Simulation summary

At the r2SCAN shifted to the HSE06 gap with spin–orbit coupling level, CdBiS2Cl [Pnma, No. 62] shows a refractive index at 589 nm (along a) of 2.93, a refractive index at 589 nm (along b) of 3.39 and a refractive index at 589 nm (along c) of 3.06.
At the r2SCAN+rVV10 shifted to the HSE06 gap level, PN4H8Cl [Pbcn] shows a refractive index at 589 nm (along a) of 1.57, a refractive index at 589 nm (along b) of 1.64 and a refractive index at 589 nm (along c) of 1.65.
At the r2SCAN+U+rVV10 shifted to the HSE06 gap level, Ni2MgCl6 [C2/m, No. 12] shows a refractive index at 589 nm (at 28° from a) of 1.84, a refractive index at 589 nm (at 44° from c) of 1.90 and a refractive index at 589 nm (along b) of 1.90.
At the r2SCAN shifted to the HSE06 gap level, ThBaNa2F8 [C2, No. 5] shows a refractive index at 589 nm (at 5° from c) of 1.46, a refractive index at 589 nm (nearly perpendicular to the bc plane) of 1.47 and a refractive index at 589 nm (along b) of 1.48.
At the r2SCAN+rVV10 shifted to the HSE06 gap level, C19H16O [Cc, No. 9] shows a refractive index at 589 nm (nearly perpendicular to the ab plane) of 1.68, a refractive index at 589 nm (along b) of 2.04 and a refractive index at 589 nm (at 4° from a) of 2.16.
According to r2SCAN shifted to the HSE06 gap, PtNa6As2 [R-3m, No. 166] has a refractive index at 589 nm (across c) of 2.91 and a refractive index at 589 nm (along c) of 3.61.
According to r2SCAN+U shifted to the HSE06 gap, GaCoLi2F8 [Cmmm, No. 65] has a refractive index at 589 nm (along a) of 1.61, a refractive index at 589 nm (along b) of 1.47 and a refractive index at 589 nm (along c) of 1.52.
According to r2SCAN+rVV10 shifted to the HSE06 gap, RbBiZnS3 [P21/m] has a refractive index at 589 nm (at 22° from c) of 2.41, a refractive index at 589 nm (at 37° from a) of 2.69 and a refractive index at 589 nm (along b) of 2.74.
At the r2SCAN shifted to the HSE06 gap level, GaCu2LaCa2O7 [P1, No. 1] shows a refractive index at 589 nm (perpendicular to the ab plane) of 1.98, a refractive index at 589 nm (at 8° from a) of 2.43 and a refractive index at 589 nm (at 7° from b) of 2.47.
At the r2SCAN shifted to the HSE06 gap level, Ag2Ca3F8 [P2/m, No. 10] shows a refractive index at 589 nm (at 21° from a) of 1.47, a refractive index at 589 nm (along b) of 1.48 and a refractive index at 589 nm (at 58° from c) of 1.49.
At the r2SCAN shifted to the HSE06 gap level, K3CmSb2O6 [P-3m1, No. 164] shows a refractive index at 589 nm (across c) of 1.96 and a refractive index at 589 nm (along c) of 1.87.
According to r2SCAN+U shifted to the HSE06 gap, WYSrBaO6 [P-1, No. 2] has a refractive index at 589 nm (at 44° from a) of 1.94, a refractive index at 589 nm (nearly perpendicular to the ac plane) of 2.35 and a refractive index at 589 nm (at 44° from c) of 2.76.